First-principles data

Crystal, Case, Functional, Remark, Result
the gas-phase reaction CH3CH2SH + Si(OH)3(Si(OH)3) → SiH(OH)3 + Si(OH)3(SCH2CH3), "second reactant: a molecular model of an oxygen vacancy, which is an Si-Si bond; surface modeled: silica", CCSD(T)//ωB97X-D3(BJ), not checked against measurements, 298 K reaction enthalpy -82.6 kJ mol⁻¹
exchange reaction MoO2Cl2(g) + SiH(CH3)3(g) → MoH(O)2Cl(g) + SiCl(CH3)3(g), -, ωB97M-V//ωB97X-D3(BJ), not checked against measurements, 298 K reaction enthalpy 4.4 kJ mol⁻¹; reaction free energy ΔG at 100 °C and 1 bar 1.6 kJ mol⁻¹; reaction free energy ΔG at 200 °C and 1 bar 0.7 kJ mol⁻¹; reaction free energy ΔG at 300 °C and 1 bar -0.3 kJ mol⁻¹; reaction free energy ΔG at 400 °C and 1 bar -1.3 kJ mol⁻¹
gas-phase reaction Sr(OEt)2 → SrH(OEt) + MeCHO, -, ωB97M(2)//PBE0-D3(BJ), not checked against measurements, ΔH_298K for the reaction 222.5 kJ mol⁻¹
the gas-phase ligand exchange SiHCl3 + Al(C2H5)3 → SiHCl2CH2CH3 + Al(C2H5)2Cl, -, PBE0-D3(BJ)//ωB97X-D3(BJ), not checked against measurements, 298 K reaction enthalpy -104.6 kJ mol⁻¹
gas-phase reaction Mo(C6H6)(CO)3 → Mo(C6H6)(CO)2 + CO, -, PBE0-D3(BJ), the same calculation in ωB97M-V missed its lab check, ΔH_298K of reaction 231.7 kJ mol⁻¹; reaction entropy at 298 K and 1 bar 160 J/(mol K)
exchange reaction NbBr5(g) + Al(C2H5)3(g) → Nb(C2H5)Br4(g) + Al(C2H5)2Br(g), -, ωB97M-V//ωB97X-D3(BJ), not checked against measurements, 298 K reaction enthalpy -75.9 kJ mol⁻¹; reaction free energy ΔG at 100 °C and 1 bar -79.2 kJ mol⁻¹; reaction free energy ΔG at 200 °C and 1 bar -80.5 kJ mol⁻¹; reaction free energy ΔG at 300 °C and 1 bar -81.8 kJ mol⁻¹; reaction free energy ΔG at 400 °C and 1 bar -83.1 kJ mol⁻¹
the gas-phase protolysis IrCl3 + CH3OH → Ir(CH3O)Cl2 + HCl, -, ωB97M-V//ωB97X-D3(BJ), this method missed its lab check on transition metals' reaction enthalpies; a ground state's spin is unsure; strong spin-orbit coupling is left out, 298 K reaction enthalpy 16.7 kJ mol⁻¹; reaction free energy ΔG at 100 °C and 1 bar 26.8 kJ mol⁻¹; reaction free energy ΔG at 200 °C and 1 bar 29.9 kJ mol⁻¹; reaction free energy ΔG at 300 °C and 1 bar 33.1 kJ mol⁻¹; reaction free energy ΔG at 400 °C and 1 bar 36.1 kJ mol⁻¹
exchange reaction SnCl4(g) + Zn(C2H5)2(g) → Sn(C2H5)Cl3(g) + Zn(C2H5)Cl(g), -, ωB97M-V//ωB97X-D3(BJ), not checked against measurements, 298 K reaction enthalpy -105.7 kJ mol⁻¹; reaction free energy ΔG at 100 °C and 1 bar -110.1 kJ mol⁻¹; reaction free energy ΔG at 200 °C and 1 bar -111.2 kJ mol⁻¹; reaction free energy ΔG at 300 °C and 1 bar -112.2 kJ mol⁻¹; reaction free energy ΔG at 400 °C and 1 bar -113.2 kJ mol⁻¹
gas-phase reaction TeH(SiMe3) → Te + SiHMe3, -, CCSD(T)//PBE0-D3(BJ), not checked against measurements; spin-orbit coupling is treated only roughly, ΔH_298K for the reaction 165.9 kJ mol⁻¹
gas-phase reaction cyclo[CH2CH2CH2CH2CHCH] → cyclo[CCHCH2CH2CH2CH] + H2, -, rev-vdW-DF2//PBE0-D3(BJ), not checked against measurements, ΔH_298K of reaction 266.0 kJ mol⁻¹
the gas-phase ligand exchange HfF4 + TiCl4 → HfClF3 + TiCl3F, -, PBE0-D3(BJ)//ωB97X-D3(BJ), not checked against measurements, 298 K reaction enthalpy -2.1 kJ mol⁻¹
vapor-phase abstraction reaction of TaF5 with hydrogen atoms producing TaF4 and HF, -, r2SCAN-D4//ωB97X-D3(BJ), the same calculation in ωB97M-V missed its lab check on transition metals' reaction enthalpies; strong spin-orbit coupling is left out, 298 K reaction enthalpy 30.0 kJ mol⁻¹
gas-phase reaction SiCl3(CH2CH2CH3) + Si(NH2)4 → SiCl2(NH2)(CH2CH2CH3) + SiCl(NH2)3, second reactant: a molecular model of an amino group; surface modeled: silicon nitride, r2SCAN-D4//ωB97X-D3(BJ), not checked against measurements, 298 K reaction enthalpy -14.4 kJ mol⁻¹
gas-phase reaction Mo(CO)5 + Si(OH)(NH2)3 → MoH(OSi(NH2)3)(CO)5, second reactant: a molecular model of a silanol on nitride; surface modeled: silicon nitride, PW6B95-D3(BJ)//ωB97X-D3(BJ), "not checked against measurements; the pair has a much lower bound form, so the molecule may stay on the site instead; the product's new H bridges the metal and a ligand's carbon", 298 K reaction enthalpy 35.4 kJ mol⁻¹
gas-phase reaction of RhCl(CO)2 with SiH2Cl2 giving the oxidative-addition product Rh(SiH2Cl)Cl2(CO)2, -, CCSD(T)//ωB97X-D3(BJ), the same calculation in ωB97M-V missed its lab check on transition metals' reaction enthalpies, 298 K reaction enthalpy -37.6 kJ mol⁻¹
the gas-phase reaction PbH4 → PbH2 + H2, -, r2SCAN-D4//PBE0-D3(BJ), not checked against measurements, ΔH_298K for the reaction -15.2 kJ mol⁻¹
gas-phase reaction MoCp(CO)2(NO) → Mo(CO)2(NO) + Cp, -, PBE0-D3(BJ), not checked against measurements, ΔH_298K of reaction 485.0 kJ mol⁻¹; reaction entropy at 298 K and 1 bar 214 J/(mol K)
gas-phase addition pathway from MoOF4 + SiH4 to MoH(SiH3O)F4, -, r2SCAN-D4//ωB97X-D3(BJ), not checked against measurements, 298 K reaction enthalpy 44.5 kJ mol⁻¹
gas-phase abstraction from Zn(CH3)2 by CH3 to form Zn(CH2)(CH3) and CH4, -, PW6B95-D3(BJ)//ωB97X-D3(BJ), -, 298 K reaction enthalpy -20.5 kJ mol⁻¹
the gas-phase ligand exchange Si(CH3)3(N(CH3)2) + AlCl3 → SiCl(CH3)2(N(CH3)2) + Al(CH3)Cl2, -, PBE0-D3(BJ)//ωB97X-D3(BJ), not checked against measurements, 298 K reaction enthalpy 14.4 kJ mol⁻¹
gas-phase reaction AlH2(OtBu) → AlH + tBuOH, -, CCSD(T)//PBE0-D3(BJ), not checked against measurements, ΔH_298K for the reaction 249.8 kJ mol⁻¹
the gas-phase reaction CHICO → CHI + CO, -, PBE0-D3(BJ), not checked against measurements; a ground state's spin is unsure, ΔH_298K of reaction 310.5 kJ mol⁻¹; reaction entropy at 298 K and 1 bar 148 J/(mol K)
gas-phase reaction Ru(cyclo[CHCHCHCHN])(EtCp) + SiH(NH2)3 → RuH(cyclo[CHCHCHCHN]) + Si(NH2)3(cyclo[C(CH2CH3)CHCHCHCH]), second reactant: a molecular model of a hydride on nitride; surface modeled: silicon nitride, ωB97M-V//ωB97X-D3(BJ), not checked against measurements, 298 K reaction enthalpy 345.4 kJ mol⁻¹; reaction free energy ΔG at 100 °C and 1 bar 335.9 kJ mol⁻¹; reaction free energy ΔG at 200 °C and 1 bar 333.3 kJ mol⁻¹; reaction free energy ΔG at 300 °C and 1 bar 330.6 kJ mol⁻¹; reaction free energy ΔG at 400 °C and 1 bar 327.8 kJ mol⁻¹
gas-phase reaction Si(CH3)3(N(CH3)2) + Si(NH2)(OSiH3)3 → Si(CH3)3(NH2) + Si(OSiH3)3(N(CH3)2), second reactant: a molecular model of an amino group on oxide; surface modeled: silicon oxynitride, PW6B95-D3(BJ)//ωB97X-D3(BJ), not checked against measurements, 298 K reaction enthalpy -4.1 kJ mol⁻¹
gas-phase reaction Co(acac)3 + H2 → CoH(acac)2 + Hacac, acac: acetylacetonato, PBE0-D3(BJ), not checked against measurements, ΔH_298K for the reaction 82.1 kJ mol⁻¹; reaction entropy at 298 K and 1 bar 99 J/(mol K)
gas-phase protolysis Ir(EtCp)(cod) + HI → Ir(cod)I + EtCpH, "EtCpH: 1-ethylcyclopentadiene, cod: 1,5-cyclooctadiene", r2SCAN-D4//ωB97X-D3(BJ), the same calculation in ωB97M-V missed its lab check on transition metals' reaction enthalpies, 298 K reaction enthalpy 69.0 kJ mol⁻¹
the gas-phase reaction SiCl3(NEt2) → SiHCl3 + EtN=CHMe, -, CCSD(T)//PBE0-D3(BJ), not checked against measurements, ΔH_298K for the reaction 147.9 kJ mol⁻¹
gas-phase reaction Ti(NMe2)3(OiPr) → TiH(NMe2)3 + Me2CO, -, ωB97M(2)//PBE0-D3(BJ), not checked against measurements, ΔH_298K for the reaction 213.4 kJ mol⁻¹
gas-phase reaction Al(CH3CH(CH2)CH3)2(Me-amd) → Al(CH3CH(CH2)CH3)2 + Me-amd, "Me-amd: N,N'-dimethylacetamidinate", PBE0-D3(BJ), not checked against measurements, ΔH_298K of reaction 481.5 kJ mol⁻¹; reaction entropy at 298 K and 1 bar 198 J/(mol K)
the gas-phase reaction SiH3CH2CHCH2 → CH2CCH2 + SiH4, -, r2SCAN-D4//PBE0-D3(BJ), not checked against measurements, ΔH_298K of reaction 152.5 kJ mol⁻¹
exchange reaction SiH3N(CH3)2(g) + SiCl4(g) → SiH2ClN(CH3)2(g) + SiHCl3(g), -, r2SCAN-D4//ωB97X-D3(BJ), not checked against measurements, 298 K reaction enthalpy -26.4 kJ mol⁻¹
homogeneous gas-phase silylation step MoF6 + Si2H6 → Mo(SiH3)F5 + SiH3F, -, PW6B95-D3(BJ)//ωB97X-D3(BJ), not checked against measurements, 298 K reaction enthalpy -52.5 kJ mol⁻¹